Calculated properties

When SnPb3Se2Te2 in Imm2 is calculated with r2SCAN meta-GGA, the computed bandgap energy is 0.2 eV.
When the Ti4CuBi2 (101) surface in I4/mcm (6.5 Å film) is calculated with GGA-PBEsol, the surface energy is 1.6 J m⁻².
When Pd8InAl2 in C2/m is calculated with mBEEF (remark: doubtful: it includes the strain energy of another functional's geometry), the formation energy from the elements is -0.7 eV/atom.
When a silicon substitutional on gallium (SiGa) in ordered In0.75Ga0.25Bi in P-43m (1 in 4) is calculated with r2SCAN+SOC, the density of states within about 0.4 eV of the Fermi energy is 0.376 states/eV per atom.